Formula; Symmetry; Case; Method; Remark; Result
CdMgGe; #216; uniaxial strain ∥ [111]: +1.5%; HISS; doubtful: the result may have an error that comes from the set-up or the analysis; "total energy per atom referenced to zero strain 2.222 meV atom⁻¹; axial stress under uniaxial loading (tensile positive) 2.051 GPa"
Cr₂LaSi₂; #139; uniaxial strain ∥ [110]: -0.8%; GGA-PBEsol; -; "lattice constant a 4.003 Å; unit-cell parameter c 10.70 Å; D_calc 5.790 g/cm³; mean distance to the closest neighbouring atom 2.570 Å; min. La–1NN distance 3.097 Å; longest center-to-vertex distance in the La coordination polyhedron 3.342 Å"